First-principles data

We ran r²SCAN on Ga2 La3 Pt6 (Im-3m, #229) and found that its nearest neighbours (Pt–Ga) is 2.61 Å and its nearest neighbours (La–Pt) is 3.12 Å.

We ran HSE on Bi6 O12 Ru1 (P-1, #2) and found that its theoretical band gap is 0.4 eV.

We ran r2SCAN+rVV10 on C₁₈H₂₈CoN₆O₁₂ (P-1, #2) and found that its other spins edge below the valence band top is 0.39 eV and its other spins edge above the conduction band bottom is 0.00 eV.

When In12 Mg2 Sn5 (C2/m, #12) is calculated with r²SCAN, the nearest neighbours (In–In) is 2.99 Å, the nearest neighbours (In–Sn) is 3.00 Å and the nearest neighbours (Mg–In) is 3.01 Å.